Simulation summary

## tetragonal Ba₂Pd₄CuGa₃ (space group P4̄m2)
r2SCAN results
states at the Fermi level: 0.49 per eV per atom

## tetragonal Sc₂HfZrO (space group P4/mmm)
r2SCAN results
states at the Fermi level: 0.82 per eV per atom

## rhombohedral Li₂BaAl₂Ge₂ (space group R3̄m)
r2SCAN results
states at the Fermi level: 0.14 per eV per atom

## La8PtGe5 (space group I-4)
r2SCAN results
states at the Fermi level: 0.28 per eV per atom

## tetragonal Sr₈PtBi₅ (space group I4̄)
r2SCAN+rVV10 results
states at the Fermi level: 0.59 per eV per atom

## triclinic Co₅Ni₄Rh (space group P1)
r2SCAN results
states at the Fermi level: 0.93 per eV per atom

## orthorhombic Sc₆Ni₅Sn (space group Cmmm)
r2SCAN results
states at the Fermi level: 0.69 per eV per atom

## tetragonal LaMgIn₆ (space group P4/mmm)
r2SCAN results
states at the Fermi level: 0.59 per eV per atom

## tetragonal MnPtAuZn (space group I4̄m2)
r2SCAN results
states at the Fermi level: 0.24 per eV per atom

## rhombohedral NbVC₂ (space group R3̄m)
r2SCAN results
states at the Fermi level: 0.39 per eV per atom

## tetragonal La₂Au₃ZnSn₄ (space group P4̄m2)
r2SCAN results
states at the Fermi level: 0.28 per eV per atom

## tetragonal Ti₄CuZn (space group P4/mmm)
r2SCAN results
states at the Fermi level: 0.70 per eV per atom

## rhombohedral Sr₂Au₆GaSi (space group R3̄m)
r2SCAN results
states at the Fermi level: 0.30 per eV per atom

## Y12Ni6Pd (space group Im-3)
r2SCAN results
states at the Fermi level: 0.99 per eV per atom

## cubic TiNi₄Pt (space group F4̄3m)
r2SCAN results
states at the Fermi level: 0.71 per eV per atom

## monoclinic Ni₂FeTe₃ (space group P2₁/m)
r2SCAN+rVV10 results
states at the Fermi level: 0.55 per eV per atom

## orthorhombic Hf₃CN₂ (space group Immm)
r2SCAN results
states at the Fermi level: 0.25 per eV per atom

## Sr3IrZn3 (space group C2/m)
r2SCAN results
states at the Fermi level: 0.58 per eV per atom

## YNi11Si (space group C2/m)
r2SCAN results
states at the Fermi level: 1.04 per eV per atom

## Am4S7 (space group P-42m)
r2SCAN results
states at the Fermi level: 0.80 per eV per atom

## cubic Ba₂ScInO₆ (space group Fm3̄m)
r2SCAN results
states at the Fermi level: 0.60 per eV per atom

## Rh3Ga16 (space group Ccce)
r2SCAN results
states at the Fermi level: 0.21 per eV per atom

## La2Rh3GaSi4 (space group P-4m2)
r2SCAN results
states at the Fermi level: 0.51 per eV per atom

## tetragonal VRhPt₆ (space group P4/mmm)
r2SCAN results
states at the Fermi level: 1.30 per eV per atom